First-principles data

## ZrHfN2 (P4/mmm, no. 123), 6 GPa
GGA-PBEsol results
density of states N(E) averaged over approximately E_F ± 0.2 eV: 0.300 states/eV per atom
average Fermi velocity: 10.32 10⁵ m/s

## Ni2Sc2N3Cl3 (P-6m2, no. 187)
PW91 results
remark: doubtful
density of states N(E) averaged over approximately E_F ± 0.2 eV: 0.354 states/eV per atom
spin polarization P close to the Fermi level: 10.40 %

## titanium aluminide (P-6m2, no. 187), under biaxial strain of -2% in the (0001) plane
LDA results
density of states N(E) averaged over approximately E_F ± 0.2 eV: 1.068 states/eV per atom
average Fermi velocity: 3.251 10⁵ m/s
average in-plane normal stress (+ tensile, − compressive): -4.947 GPa

## TaTiBa2O6 (P4/mmm, no. 123)
r²SCAN results
density of states N(E) averaged over approximately E_F ± 0.2 eV: 0.218 states/eV per atom

## Ni3Pd3FeMn (P-4m2, no. 115)
vdW-DF2 results
density of states N(E) averaged over approximately E_F ± 0.2 eV: 0.763 states/eV per atom
spin polarization P close to the Fermi level: -57.22 %
maximum local spin moment: 3.692 μB

## Ta5C2N3 (R-3m, no. 166), 8 GPa
GGA-PBE results
density of states N(E) averaged over approximately E_F ± 0.2 eV: 0.371 states/eV per atom

## In2PSb (R3m), at 8 GPa
GGA-PBEsol results
density of states N(E) averaged over approximately E_F ± 0.2 eV: 0.035 states/eV per atom

## AgFe (R-3m, no. 166), under biaxial strain of +1.6% in the (10-10) plane
LDA results
density of states N(E) averaged over approximately E_F ± 0.2 eV: 1.002 states/eV per atom
average Fermi velocity: 3.636 10⁵ m/s
spin polarization P close to the Fermi level: -68.43 %
maximum local spin moment: 2.754 μB

## GaCr3B4 (Pmmm, no. 47)
r²SCAN results
density of states N(E) averaged over approximately E_F ± 0.2 eV: 0.467 states/eV per atom

## NiPt2CoSi4 (Pm, no. 6), under biaxial strain of -2% in the (010) plane
TPSS results
remark: doubtful: the average over energy may be far from the value at the Fermi level itself, and can even change the other way
density of states N(E) averaged over approximately E_F ± 0.2 eV: 0.291 states/eV per atom

## Cd3B2Sn3C2 (P-6m2, no. 187), under biaxial strain of -0.8% in the (0001) plane
GGA-PBE results
remark: doubtful
density of states N(E) averaged over approximately E_F ± 0.2 eV: 0.274 states/eV per atom

## tetragonal tungsten disilicide (I4/mmm, no. 139)
r²SCAN results
density of states N(E) averaged over approximately E_F ± 0.2 eV: 0.071 states/eV per atom